formula, space group, case, method, remark, isotropic part of the zinc-67 hyperfine coupling [MHz], Zn-67 anisotropic HFCC A_dip (A∥ = A_iso + 2A_dip) [MHz]
InGaZnO4, P2/m, "N_O–Zn_Ga pair, Ga and Zn ordered in rows, charge +3, spin 1/2, on the O site with 1 Ga and 3 In at a mean 2.15 Å, about C1 symmetry, nucleus: Zn with 4 O at 1.94 to 2.19 Å, 3.01 Å from the atom with the most spin", HSE06, the isotropic part lacks core polarization, 12.0, 1.39
zincite (ZnO), -, "V_O–V_O pair, charge +1, spin 1/2, about C1 symmetry, nucleus: Zn with 3 O at 1.95 to 1.97 Å, 5.58 Å from the atom with the most spin", r²SCAN on HSE06 geometries, this charge is never the stable one; the isotropic part lacks core polarization, 37.1, 1.65